Simulation summary

Within LC-ωPBE, AlBP$_{2}$ (space group P3m1) (at 5 GPa) (remark: doubtful: the step to a band edge, which was taken from another method's bands, may not hold here) is found to have a calculated band-gap energy of 5.45 eV.